Computed values

According to r²SCAN, the (110) surface of Cs2YAgF6 (Fm-3m) (10.0 Å film) has an EA of 2.92 eV.
According to TPSS, the (001) surface of LuN (Fm-3m) (14.1 Å film) has an EA of 3.08 eV.
According to RPBE, GaAlO3(11-20) (R3c) (film 9.8 angstroms in thickness) has an EA of 4.53 eV.
At the r2SCAN+D3(BJ)-ATM level, a (11-20)-oriented surface of BP (boron phosphide) (R-3m) (film 6.4 angstroms in thickness) shows an EA of 4.78 eV.
According to PBEsol, the (110) surface of zinc-blende AlAs (F-43m) (4.1 Å film) has an EA of 3.79 eV. When AlAs (zincblende, F-43m) is measured, the electron affinity is 3.5 eV (298 K).
At the LDA level, a freestanding sheet of 3R-molybdenum disulphide (R3m) (2-layer) (remark: doubtful) shows an EA of 4.24 eV. In the lab, MoS2 (P63/mmc) shows an electron affinity of 4 eV.
At the PBE+D3(BJ) level, a sheet of BiSbN2F2 (C2/c) (2 layers) shows an EA of 4.61 eV.
At the HSE06 level, a (110)-oriented surface of Si2N2O (disilicon dinitride oxide) (Cmc2_1) (film 9.4 angstroms in thickness) shows an EA of 2.52 eV.
At the revPBE+D3(BJ) level, a freestanding sheet of Sb2Te3 (antimony(III) telluride) (R-3m) (2-layer) shows an EA of 4.11 eV.
According to PBE+U, O2-LCO(11-20) (P6_3mc) (film 4.2 angstroms in thickness) has an EA of 4.57 eV.
At the WC level, the P_Se defect in a sheet of In2SeS (1 of 9 replaced) (remark: doubtful) shows an EA of 5.56 eV.
At the LDA level, GaAl2NAs2(100) (Imm2) (film 7.6 angstroms in thickness) shows an EA of 4.00 eV.